With PBE, we obtain for TiSiC2 (P63mc) a volume per atom of 11.8 Å3/atom.